Calculated properties

CdMnS$_2$ (R3m, no. 160) / hybrid DFT (HSE06) / calculated smallest valence-to-conduction band separation at the same k-point 2.66 eV / density ρ 4.03 g/cm³
KNaAu2S4 (C2/m) / hybrid DFT (HSE06) / calculated smallest valence-to-conduction band separation at the same k-point 2.17 eV / density ρ 4.74 g/cm³ / signed distance to the hull of all other phases (positive above) 36 meV atom⁻¹
Ba$_3$Ho$_4$O$_9$ (R3, no. 146) / DFT-PBEsol (remark: 4f levels left out) / calculated smallest valence-to-conduction band separation at the same k-point 3.65 eV
BiInSe$_3$ (R3m, no. 160) / hybrid DFT (HSE06) / calculated smallest valence-to-conduction band separation at the same k-point 1.27 eV
aluminium tantalate (C2/m, no. 12) / hybrid DFT (HSE06) / calculated smallest valence-to-conduction band separation at the same k-point 6.14 eV / density ρ 6.42 g/cm³ / signed distance to the hull of all other phases (positive above) -28 meV atom⁻¹; vs lab value: AlTaO4 (alumotantite, Pbcn): density 7.47 g/cm³
zinc aluminum telluride (P2$_1$/m, no. 11) / hybrid DFT (HSE06) / calculated smallest valence-to-conduction band separation at the same k-point 2.13 eV
2H-LiTaSe2 (P63/mmc) / hybrid DFT (HSE06) / calculated smallest valence-to-conduction band separation at the same k-point 1.81 eV
CsInBr$_4$ (Ama2, no. 40) / r2SCAN+rVV10 / calculated smallest valence-to-conduction band separation at the same k-point 3.20 eV